Computed values

WMoN2 (Pmma) / SevenNet-l3i5 (machine-learned potential) / lowest ω_opt(Γ) (< 0 if imaginary) -91.39 cm^-1
ScAlB2N4 (P3m1) / PBE+D3(BJ) / density of states within about 0.2 eV of the Fermi energy 0.442 states/eV per atom